HF-induced Si–H bond breaking in the silicon model cluster Si(SiH₃)₂(OH)–H in water, 3 additional explicit water molecules, 1 M etchant, associative mechanism by ωB97M-V/C-PCM//B3LYP-D4 (remark: this method missed its lab check) => ΔG‡ at 25 °C (maximum rise in G from the reactants or any prior minimum) 70.5 kJ mol⁻¹, log10 of the Eyring rate constant per bond (s⁻¹) at 25 °C and 1 M etchant 0.5
elemental silicon-I, nearest-neighbor Sn_Si–V_Si pair, defect charge 0, electronic spin 1, close to trigonal D_3d symmetry by r2SCAN on HSE06 geometries (remark: such values missed their lab check; the ground state is unsure; not corrected for spin contamination) => electron spin dipole-dipole part of the fine-structure parameter D 233 MHz, magnitude of the spin-spin contribution to the fine-structure parameter E 0.00 MHz
reaction Ru(cymene)(chd)* + O* → Ru(cyclo[C(CH(CH3)2)CHCHC(CH2)CHCH])(chd)* + OH* on Ru(0001), chd: 1,3-cyclohexadiene, cymene: p-cymene by RPBE//rev-vdW-DF2 (remark: this method puts whole depositions too far uphill) => reaction energy E_rxn, non-interacting separate adsorbates -1.08 eV
interstitial O in amorphous InGaZnO4 (cooled at 3 K/ps), at a site where it rests at charge 0 as a peroxide ion, with O bonded to Ga at 2.04 Å, Zn at 2.13 Å, In at 2.27 Å, and O bonded to In at 2.16 Å, In at 2.20 Å by DD-PBE0 (remark: a learned potential made the glass; not checked against measurements, and a related check on crystals missed; a single hole may be bound too weakly; one site in one model) => (−1/−2) defect level below the bottom of the conduction band 1.78 eV, (−1/−2) defect level above the top of the valence band 1.65 eV
hexagonal indium mononitride, Oᵢ defect by HSE06 (remark: a charge may not be stable; a lower state may be missing; a further charge may be stable; this method missed its lab check) => max. stable charge state q 2 e
gaseous Ta(SH)4, name: tetrakis(sulfanyl)tantalum by binary-encounter-Bethe (BEB) theory on Hartree-Fock orbitals with an ωB97M-V threshold (remark: not checked against measurements; Hartree-Fock's electronic state may differ from DFT's) => total cross section for ionization by electron impact at 8 eV 0.0680 Å², total cross section for ionization by electron impact at 10 eV 0.315 Å², total cross section for ionization by electron impact at 12 eV 1.18 Å², total cross section for ionization by electron impact at 15 eV 4.18 Å², total cross section for ionization by electron impact at 20 eV 9.29 Å², total cross section for ionization by electron impact at 30 eV 15.4 Å²
gaseous HiPr-amd, 10 Pa in 100 Pa of N2, HiPr-amd: N,N'-diisopropylacetamidine by unimolecular rate theory on CCSD(T)//PBE0-D3(BJ) (remark: the same calculation in ωB97M-V missed its lab check on main-group rates; faster routes may be missing) => log10 of the total unimolecular decomposition rate constant in s⁻¹ at 100 °C, one-step channels -19.5, log10 of the total unimolecular decomposition rate constant in s⁻¹ at 200 °C, one-step channels -12.6, log10 of the total unimolecular decomposition rate constant in s⁻¹ at 300 °C, one-step channels -8.0, log10 of the total unimolecular decomposition rate constant in s⁻¹ at 400 °C, one-step channels -4.2, T_dec (total one-step unimolecular decomposition rate = 0.01 s⁻¹) 470 °C
solid Al(py)Br3, molecular crystal, space group P21/c, Z = 4 in the primitive cell by rev-vdW-DF2 => density 2.351 g cm⁻³, lattice parameter along the unique axis 16.099 Å
pair of neutral Kr atoms in vacuum, lowest-lying state found, rV(r)/(Z_1Z_2) in atomic units by scalar-relativistic r2SCAN (remark: this method missed its lab check on noble gases' repulsion below 80 eV) => screening function at an interatomic distance of 2.2 Å 0.000549, screening function at an interatomic distance of 2.4 Å 0.000320, screening function at an interatomic distance of 2.6 Å 0.000180, screening function at an interatomic distance of 2.8 Å 9.79e-05, screening function at an interatomic distance of 3 Å 5.06e-05, screening function at an interatomic distance of 3.25 Å 2e-05
amorphous Ga-Zn oxide (Ga:Zn = 1:1), Ga atom (bonded to 3 O and 1 H; to 4 O without the defect; 1.49 Å from the defect) at an O vacancy holding one H (charge -1; as H on metal; the missing O was bonded to 2 Ga and 2 Zn; nearest metals Ga at 1.5 Å, Ga at 1.6 Å, Zn at 1.9 Å, Zn at 2.4 Å and Zn at 2.9 Å) by HSE06 on r2SCAN geometries (remark: such values missed their lab check; a learned potential made the glass; metals trap two of the electrons, and in HSE06 such forms are almost never as stable as charge +1) => ⁷¹Ga quadrupolar coupling constant C_Q 9.7 MHz
amorphous SiO₂ with 4.1 OH per 100 Å² of surface, reaction O-H* + Hf(NMe2)4 → O-Hf(NMe2)3* + HNMe2 (Hf(NMe2)4 = tetrakis(dimethylamido)hafnium) at a full inhibitor layer of CF3COOH (bound by CF3COOH + OH* → C2O2F3* + H2O; 3.4 per nm²), surface cell area 1.45 nm², p = 10 Pa by transition-state theory on ωB97M-V//r2SCAN+rVV10 (remark: not checked against measurements; from a constrained structure, not a true saddle; one patch of a glass that a learned potential made; the slab has a lower form; with estimated vibrations) => log10 of the surface reaction rate constant relative to the adsorbed state, k in s⁻¹, T = 250 °C 7.3
tetragonal (P42/nmc) HfO2 with Mg on 6.25% of the cation sites and compensating vacancies on 3.12% of the O sites, clamped to the polar phase's (111) plane at 0% biaxial strain, in its own lowest orientation, one quasi-random Hf30Mg2O62 cell by r2SCAN+rVV10 (remark: the tetragonal cell is distorted, and is tetragonal only on average) => mean Born effective charge on Mg atoms 2.22 e, mean Born effective charge on Hf atoms 5.17 e, mean Born effective charge on O atoms -2.57 e
bixbyite diindium trioxide, nearest-neighbor N_O–V_In pair, charge +2, C1 symmetry, further mode above the host's phonon bands: the 2nd highest of 4, largest on an O with 3 In as neighbours by r²SCAN (remark: the defect has a further local mode, which wasn't calculated) => ν_harm 673 cm^-1
Fd-3m Ge_(1−x)Al_x with x = 1.85% (8.1×10²⁰ substitutional Al atoms per cm³), neutral dopants on a regular lattice, r2SCAN cell of the dopant-free crystal, SOC off, L valley used for the CBM by TASK on r2SCAN geometries (remark: the same calculation in HSE06 missed its lab check) => Moss–Burstein shift from rigid-band doping of the pure host to the same hole concentration 0.735 eV, rigid-band optical mass of the undoped host at the same hole density 0.274 m0, unscreened plasma energy of the undoped host in the rigid-band approximation at the same hole concentration 2.02 eV
TiBr₃* on γ-TiAl(110) with Al termination by rev-vdW-DF2 => shortest bond from adsorbate Ti to surface Ti 2.69 Å, shortest interfacial Ti–Al bond, adsorbate Ti to surface Al 2.86 Å, shortest interfacial Br–Al bond, adsorbate Br to surface Al 2.55 Å, maximum Ti–Br bond distance in the adsorbate 2.58 Å
the gas-phase dissociation Mo(CO)5(PF3) → Mo(CO)5 + PF3 by r2SCAN-D4//ωB97X-D3(BJ) (remark: not checked against measurements) => dissociation energy at 0 K 1.59 eV
Mn at the Σ9 (111)/(-1-15)[1-10] asymmetric tilt grain boundary in fcc Cu, substituting on the most compressed Cu site, one solute atom per 1.00 nm² by r²SCAN (remark: this method missed its lab check) => solute segregation energy, referenced to a substitutional site in bulk Cu (negative values favour segregation) 0.22 eV
H₂S/RuO₂(110) adsorption system with a bare substrate, molecular adsorption, coverage 0.85 nm⁻² by r2SCAN+rVV10 (remark: this method missed its lab check; the slab's magnetism is unchecked; the slab's magnetism is probably much exaggerated; at best metastable, as a reacted form is lower in r2SCAN+rVV10) => adsorption energy (negative if bound) -1.39 eV
TaO(OH)₂-OTaO(OH)₂ (solvent: water), reactant, before attack at the bond written as a dash by B3LYP-D4/C-PCM => r(Ta–O_leaving) 1.925 Å
single interstitial Sr atom in a-Al₂O₃, charge state q = +2, arithmetic mean over cells by HSE06 on r2SCAN geometries (remark: not checked against measurements; a learned potential made the glass; a lower path may be missing) => energy barrier to migrate 10 Å from the most stable site 4.06 eV
a 7-layer stack of MoSe2 in AbA BcB CaC AbA BcB CaC AbA stacking, sites lettered from the bottom, anions in capitals by r2SCAN+rVV10 => lattice parameter fixed to that of the isolated monolayer 3.302 Å, dipole potential step (upper vacuum relative to lower vacuum) -298.7 mV, vertical 2D polarization (up is positive) -2.645 pC/m
In-Ga-Zn oxide (amorphous, 1:1:4 metal atomic ratio), O atom (bonded to 4 Zn; 3.12 Å from the defect) at interstitial H (charge -1; as H on metal; nearest metals Zn at 1.7 Å, Zn at 1.8 Å, Zn at 2.4 Å, Zn at 2.6 Å and Zn at 2.6 Å) by HSE06 on r2SCAN geometries (remark: such values missed their lab check; a learned potential made the glass; usually not the lowest form at this charge) => ¹⁷O quadrupolar coupling constant C_Q -1.99 MHz
In-Ga-Zn oxide (amorphous, 4:2:3 metal atomic ratio), Zn atom (neighbours O at 1.87, 1.93, 2.01 and 2.03 Å; nearest metal Zn at 2.97 Å; 4.43 Å from the defect) at an O vacancy (charge +1; the missing O was bonded to 1 In, 1 Ga and 1 Zn; nearest metals Ga at 1.7 Å, In at 2.3 Å, Zn at 2.4 Å, In at 2.9 Å and Zn at 3.2 Å) by r²SCAN (remark: a learned potential made the glass; it may ionize in a larger cell; this form is never the stable one in HSE06) => s-channel spin population in the atom's projector augmented-wave sphere 0.003 electrons, l = 1 projected spin population in the atom's PAW augmentation sphere 0.002 electrons, d component of the site-projected spin magnetisation (PAW sphere) 0.002 electrons
cubic scandium sesquioxide [Ia3̄, No. 206], C interstitial migration, path: the lowest for long-range travel, charge +4 by PBEsol (remark: a rival form or path lies close; not checked against measurements) => minimum eigenvalue of ΔP_ij = P_ij(saddle) − ⟨P_ij(ground state)⟩, averaged over orientations, P being the elastic dipole tensor (positive for expansion) -8.6 eV, second-largest eigenvalue of the migration dipole tensor P_sad − ⟨P_gs⟩, ground state averaged over its orientations, positive sign for dilation 2.1 eV, highest principal value of the activation elastic dipole tensor (saddle point minus orientation-averaged ground state, positive for expansion) 2.7 eV
a free-standing (111) film of 5 cation layers cut from non-polar orthorhombic (Pbcn) ZrO2, indexed on a 5.0 × 5.6 × 5.2 Å cell, with 1 HF taken up on each face per 48 Å² cell by PBEsol on r2SCAN+rVV10 geometries (remark: not checked against measurements; the Pbcn crystal isn't quite a minimum; it may have no barrier to the lower form; only metastable) => surface energy (mean of both faces, relative to the crystal and free HF at 0 K) 0.48 J/m^2, ΔE vs. bulk m-phase (P21/c) and free HF at 0 K 305.3 meV per cation, binding energy per adsorbed HF relative to the pristine film (negative for favorable binding) -2.274 eV
single gas-phase pair of neutral Fe and Os atoms, most stable electronic state found, E = 0 for the dissociated atoms by scalar-relativistic Hartree-Fock (remark: not checked against measurements; lacks spin-orbit coupling, which matters here) => pair interaction energy at an interatomic distance of 1 Å 138.9 eV, pair interaction energy at an interatomic distance of 1.1 Å 85.29 eV, pair interaction energy at an interatomic distance of 1.2 Å 53.24 eV, pair interaction energy at an interatomic distance of 1.3 Å 34.45 eV, pair interaction energy at an interatomic distance of 1.4 Å 23.58 eV, pair interaction energy at an interatomic distance of 1.5 Å 17.16 eV
m-HfO₂(001) on a-SiO₂, Si atom (bonded to 4 O at 1.61 to 1.68 Å; 3.3 Å from the defect's centre; 0.6 Å into the amorphous SiO2 from the interface) at an O vacancy with added 2 H (charge +4; 0.9 Å into the amorphous SiO2 from the interface) in a stack by HSE06 (remark: one small model of the interface; includes a wider rearrangement of the stack; atoms move off their sites; the passivant doesn't stay bonded at the defect; the defect has rebonded away from its first site) => q_Si (IAO, ground state) 1.78 e
amorphous oxide of In and Zn in the atomic ratio 1:5, O atom (neighbours Zn at 1.91 Å (which has 4 O), Zn at 1.92 Å (4 O), Zn at 1.92 Å (4 O); 2.51 Å from the defect) with the most spin in its sphere at interstitial H (charge 0; as H on metal; nearest metals Zn at 1.7 Å, Zn at 1.8 Å, Zn at 2.1 Å, Zn at 3.0 Å and Zn at 3.1 Å) by HSE06 on r2SCAN geometries (remark: a learned potential made the glass; the structure isn't a minimum in HSE06; this form is never the stable one in HSE06) => s-channel spin population in the atom's projector augmented-wave sphere 0.004 electrons, l = 1 projected spin population in the atom's PAW augmentation sphere 0.176 electrons
the reaction BN(C(CH3)(NCH3))(CH3)* → Me-amd* + B* on Ni(111), Me-amd: N,N'-dimethylacetamidinate by RPBE//rev-vdW-DF2 => activation barrier relative to the adsorbed reactant 2.06 eV
Mo interstitial in hydrogenated amorphous silicon nitride (a-SiN:H, 20 at.% H), E_F − E_VBM = E_g/2 by r2SCAN+rVV10 on r2SCAN geometries (remark: not checked against measurements; the glass is a bond-switching model; no lower charge was tried) => charge state with the lowest formation energy 0.00 e
wurtzite-type AlN(0001) layer contacted on both sides by grounded CoAl(110) electrodes, 8-cation-layer film, CoAl electrodes (CsCl structure) strained to the film's lattice, monodomain, sharp interfaces by spin-polarized r2SCAN+rVV10 on geometries relaxed without spin (remark: the same calculation in HSE06 missed its lab check) => φ_Bn at the interface where P points from the electrode into the film 2.56 eV, n-type Schottky barrier with polarisation pointing towards the interface 3.06 eV, hole barrier Φ_h at the interface with negative bound polarization charge 2.38 eV, hole Schottky barrier height with polarization pointing toward the interface 1.88 eV
Mo3Al [Pm-3n], F trapped at a vacancy of Mo, F next to 1 Al and 2 Mo, including the vacancy's formation, F taken from F2 gas, removed Mo referred to the pure element by r2SCAN+rVV10 on rescaled r2SCAN geometries (remark: not checked against measurements) => solution energy without ZPE correction 1.30 eV, solution energy including r2SCAN zero-point energy 1.32 eV